[hybrid DFT (HSE06)] SrNbS3 in Pm-3m, cubic: energy of formation = -1.45 eV/atom
[DFT (PBEsol)] RbPrTe2 in R-3m, rhombohedral: density of states within about 0.2 eV of the Fermi level = 2.249 states/eV per atom, mean Fermi velocity = 0.432 10⁵ m/s, spin polarisation near the Fermi level = 100 %, largest spin moment on one atom = 1.978 μB
[hybrid DFT (HSE06)] CsRbK2Ca4Bi4 in I4mm, tetragonal: calculated smallest direct gap = 1.533 eV
[rVV10] Sn4S7Te in P3m1, trigonal: energy of formation = -0.20 eV/atom